Q: What does r2SCAN+D4 give for lutetium molybdate (Lu₂Mo₃O₁₂) (Fmm2)?
A: The calculated band-gap energy is 3.19 eV.

Q: What does HSE give for wurtzite-derived Zn₃MoN₄?
A: The calculated band-gap energy is 3.30 eV.

Task: estimate the HSE result for Li6CuAsS2 (P63/mmc).
Answer: calculated band-gap energy 0.97 eV

Task: estimate the HSE result for strontium metavanadate (SrV₂O₆) (C2/m).
Answer: calculated band-gap energy 3.98 eV

Q: What does HSE give for caesium hexafluorogermanate (Cs₂GeF₆) (P3̄m1)?
A: The calculated band-gap energy is 8.54 eV.

Task: estimate the DD-r2SCANH with spin-orbit coupling result for Ra₂SrMoO₆ (R3̄).
Answer: calculated band-gap energy 4.46 eV

Q: What does GGA-PBE give for MnCo (Pm3̄m)?
A: The calculated band-gap energy is 0.00 eV.

Task: estimate the HSE result for K₃NaO₂ (P4/nmm).
Answer: calculated band-gap energy 3.16 eV

Task: estimate the r²SCAN result for LiBaMn₂As₃ (Pmm2).
Answer: calculated band-gap energy 0.00 eV

Q: What does HSE give for Th₃O₄NH (P3m1)?
A: The calculated band-gap energy is 4.17 eV.

Task: estimate the r2SCAN+U result for FeVSb₂O₈ (P2).
Answer: calculated band-gap energy 1.01 eV

Task: estimate the GGA-PBE result for BaCaGa4O8 (Imm2).
Answer: calculated band-gap energy 3.07 eV